DFT results

tetragonal InSn₂Sb₃ in I4/mmm, S_Sb (next to 1 In and 5 Sn), 1 in 15 | DFT (LDA) (remark: doubtful: it includes the strain energy of another functional's geometry) | energy of substitution: -1.00 eV
monoclinic Ga₃BN₂As₂ in Cm | mBEEF | density of states N(E) averaged over approximately EF ± 0.4 eV: 0.050 states/eV per atom